At the revPBE level, a nanosheet of Ga2Te2Se shows an ionization potential (IP) of 4.52 eV.
According to DFT-PBEsol, a nanosheet of BiSb3S6 has an ionization potential (IP) of 5.85 eV.
According to DFT (LDA), a nanosheet of SnSe (lattice fixed to that of GeSe) has an ionization potential (IP) of 4.28 eV.
At the rSCAN level, a sheet of SnGeSeTe (remark: doubtful) shows an ionization potential (IP) of 3.98 eV.
According to WC, a nanosheet of Sb4SSe2Te3 (remark: doubtful) has an ionization potential (IP) of 5.21 eV.
At the r2SCAN+rVV10 level, a sheet of V2S3Se (+1% biaxial strain in its plane) (remark: doubtful) shows an ionization potential (IP) of 5.99 eV.
According to DFT (LDA), a sheet of HfZrN2I2 (remark: doubtful) has an ionization potential (IP) of 5.09 eV.
At the DFT-r2SCAN level, a nanosheet of Ga2BiSbSe3Te3 (remark: doubtful) shows an ionization potential (IP) of 5.62 eV.
At the DFT-PBE level, a nanosheet of GaSe (-0.5% uniaxial strain along the shortest lattice vector) shows an ionization potential (IP) of 5.81 eV.
At the DFT-PBEsol level, a nanosheet of BiInSe3 (strained +0.75% along both in-plane axes) (remark: doubtful) shows an ionization potential (IP) of 5.75 eV.
According to DFT (LDA), a nanosheet of ZrSnS4 (strained +1% along both in-plane axes) has an ionization potential (IP) of 6.72 eV.
According to PBE+D3(BJ), a nanosheet of Sn3S4Se2 (uniaxial ΔL/L0 = +0.75% along the in-plane direction orthogonal to a shortest lattice vector) has an ionization potential (IP) of 6.12 eV.
At the rev-vdW-DF2 level, a nanosheet of WTe2 shows an ionization potential (IP) of 4.73 eV.
At the r2SCAN+SOC level, a nanosheet of GeSnSSe3 (lattice fixed to that of TiSnSSe3) (remark: doubtful) shows an ionization potential (IP) of 6.05 eV.
At the DFT-HSE06 level, a sheet of TiSn2S6 shows an ionization potential (IP) of 6.94 eV.
According to DFT-r2SCAN, a nanosheet of GeTiO3 has an ionization potential (IP) of 6.03 eV.